Simulation summary

At the r2SCAN+rVV10 level, a Ni atom (bonded to 4 O) of gaseous bis(acetylacetonato)nickel (Ni(acac)2) (isolated molecule) shows a d(Ni–O) of 1.83 Å.